- monoclinic Te2AsPS (C2/m): HSE06+D3(BJ) (remark: doubtful: the cell and its end members may not have kept one structure) ΔH_mix relative to Te2As2S (R-3m) and Te2P2S (R-3m) 10.35 meV atom⁻¹